DFT results

With r2SCAN+U, we obtain for Co2FeSbO6 (space group R3) an atomic volume of 10.7 Å^3/atom.
With PBE, we obtain for Be3Os2Fe (space group P6_3/mmc) an atomic volume of 10.1 Å^3/atom.